DFT results

With r2SCAN meta-GGA, we obtain for ThS (Fm-3m) a colour CIELAB (L*) of 88, a colour CIELAB (a*) of -6, a colour CIELAB (b*) of 30 and a colour CIELAB (C*) of 31.
With r2SCAN meta-GGA, we obtain for GaPdSr (#194) a colour CIELAB (L*) of 83, a colour CIELAB (a*) of -5, a colour CIELAB (b*) of 4 and a colour CIELAB (C*) of 6.
Calculations on BiAu₂Sr₂Sb (#187) with r2SCAN+rVV10 yield a colour CIELAB (L*) of 78, a colour CIELAB (a*) of -1, a colour CIELAB (b*) of 3 and a colour CIELAB (C*) of 3.
Calculations on InAu₂PtSr (#44) with r2SCAN meta-GGA yield a colour CIELAB (L*) of 79, a colour CIELAB (a*) of 2, a colour CIELAB (b*) of 2 and a colour CIELAB (C*) of 3.
Calculations on Zn₉Cu₂Mg (#191) with r2SCAN meta-GGA yield a colour CIELAB (L*) of 88, a colour CIELAB (a*) of 2, a colour CIELAB (b*) of -3 and a colour CIELAB (C*) of 3.
With r2SCAN meta-GGA, we obtain for Ga₃ZnSc₄ (#166) a colour CIELAB (L*) of 80, a colour CIELAB (a*) of 0.00, a colour CIELAB (b*) of 3 and a colour CIELAB (C*) of 3.
Calculations on Au₂CaSr₂ (#127) with r2SCAN meta-GGA yield a colour CIELAB (L*) of 86, a colour CIELAB (a*) of 1, a colour CIELAB (b*) of 5 and a colour CIELAB (C*) of 5.
Calculations on Au₄Pt₂Ba (#139) with r2SCAN meta-GGA yield a colour CIELAB (L*) of 76, a colour CIELAB (a*) of 3, a colour CIELAB (b*) of 1 and a colour CIELAB (C*) of 3.
With r2SCAN meta-GGA, we obtain for Sn₄Cu₄Er₃ (#12) a colour CIELAB (L*) of 75, a colour CIELAB (a*) of -2, a colour CIELAB (b*) of -2 and a colour CIELAB (C*) of 2.
Calculations on Cu₃Ni (#194) with r2SCAN meta-GGA yield a colour CIELAB (L*) of 83, a colour CIELAB (a*) of 0.00, a colour CIELAB (b*) of 2 and a colour CIELAB (C*) of 2.
With r2SCAN meta-GGA, we obtain for ZnCu₂Sr (#59) a colour CIELAB (L*) of 87, a colour CIELAB (a*) of 0.00, a colour CIELAB (b*) of 9 and a colour CIELAB (C*) of 9.
Calculations on Pd₆La₂Sb₃ (#189) with r2SCAN meta-GGA yield a colour CIELAB (L*) of 78, a colour CIELAB (a*) of -1, a colour CIELAB (b*) of 7 and a colour CIELAB (C*) of 7.
With r2SCAN meta-GGA, we obtain for In₃Rh₃Mg₂ (#71) a colour CIELAB (L*) of 75, a colour CIELAB (a*) of 1, a colour CIELAB (b*) of 4 and a colour CIELAB (C*) of 4.
With r2SCAN meta-GGA, we obtain for Zr₃P (#62) a colour CIELAB (L*) of 79, a colour CIELAB (a*) of 0.00, a colour CIELAB (b*) of 4 and a colour CIELAB (C*) of 4.
With r2SCAN+rVV10, we obtain for 1T-VS₂ a colour CIELAB (L*) of 71, a colour CIELAB (a*) of -6, a colour CIELAB (b*) of 12 and a colour CIELAB (C*) of 13.
With r2SCAN meta-GGA, we obtain for Zr₅Si₃S (#193) a colour CIELAB (L*) of 75, a colour CIELAB (a*) of 1, a colour CIELAB (b*) of 3 and a colour CIELAB (C*) of 3.